Task: estimate the DFT (PBE) result for cubic potassium hexabromorhenate ((111) biaxial strain, ε = +1%) (remark: not the ground state).
Answer: maximum atom-resolved spin moment 1.938 Bohr magnetons, total energy per atom referenced to zero strain 0.403 meV/atom and average in-plane stress (σ$_{xx}$ + σ$_{yy}$)/2 (tensile > 0) 0.190 GPa

Q: What does DFT (PBEsol) give for monoclinic Cd1 Mn2 S4 Zn1 (Pm, No. 6) (remark: not the ground state)?
A: The maximum atom-resolved spin moment is 4.215 Bohr magnetons.

Q: What does SCAN give for Ti2NbVO8 (Immm) (-2.4% biaxial strain in the (010) plane)?
A: The maximum atom-resolved spin moment is 1.607 Bohr magnetons.

Q: What does PBE+U give for orthorhombic C4 Gd2 Rh5 (Fmmm, No. 69)?
A: The maximum atom-resolved spin moment is 7.000 Bohr magnetons.